First-principles data

[r2SCAN ΔSCF on r2SCAN+rVV10 geometries] dried a-SiO2 with strained, exposed Si atoms and 1.4 free OH groups per nm², C atom (bonded to 3 H and O) of intact adsorbed MeOH, 0.69 nm⁻² coverage (remark: its lab check passed, but had no case like this; one small patch, and a learned potential made the glass; the surface is metastable, as it has a lower form): C 1s XPS binding energy referred to the vacuum level of the surface before adsorption and calibrated to a single measured peak = 293.76 eV